DFT results

In2AlGaAs3Sb (space group Pm) by PBE (remark: doubtful: it includes the strain energy of another functional's geometry) → mixing enthalpy with respect to Pm In2Ga2As3Sb and Pm In2Al2As3Sb -2.198 meV per atom